Simulation summary

[DFT-PBEsol] α-cristobalite SiO2(101) surface with 4.9 single silanol groups per nm², band of the O-H stretch of OH bonded to Hf and Si (one mode per cell) at the reacting site after the step O-HfCl3* + NH3 → O-HfCl2(NH2)* + HCl (earlier: HfCl4 binds at O-H and loses Cl as HCl), 1.6 nm² supercell (remark: not checked against measurements; the product may have lower forms; rough, from few k-points): IR intensity per cell summed over both in-plane directions = 210 km/mol
[r²SCAN+rVV10] β-Si3N4(0001) functionalized with NH2 at 6.0/nm² and NH at 6.0/nm², band of the antisymmetric N-H stretch of weakly hydrogen-bonded NH2 bonded to Si (3 modes per cell) at the reacting site before the step N-H* + HfCp(NMe2)3 → N-Hf(C5H5)(NMe2)2* + HNMe2, 1.5 nm² supercell (remark: not checked against measurements): infrared intensity per cell for polarization perpendicular to the surface = 11 km/mol
[rev-vdW-DF2] H-terminated Si(110) (apart from the reaction site), band of the Si-H stretch of SiH bonded to three Si (2 modes per cell) at the reacting site before the step SiH2Cl2(g) → SiH2Cl* + Cl* (at two bonded surface atoms (bare Si and bare Si)), 1.3 nm² supercell (remark: not checked against measurements): infrared intensity per cell for polarization perpendicular to the surface = 18 km/mol
[DFT-PBEsol] hydroxylated (-111) surface of monoclinic HfO2 with 2.3 terminal OH/nm² and 2.3 bridging OH/nm², band of the wag of CH2 bonded to C and S (mixed with the rock of CH3 bonded to C; one mode per cell) at the reacting site after the step OH* + EtSH → SEt* + H2O, 1.3 nm² supercell (remark: not checked against measurements; the product may have lower forms; rough, from few k-points): IR intensity per cell summed over both in-plane directions = 21 km/mol